DFT results

* hexagonal GaP, +0.5% biaxial strain in the (11-20) plane: DFT-PBEsol (remark: doubtful) static k value 12.4; vs lab value: unstrained GaP (zincblende, F-43m): static permittivity 11.1 (298 K)
* SrPdF6 in #166: DFT-PBEsol static k value 12.3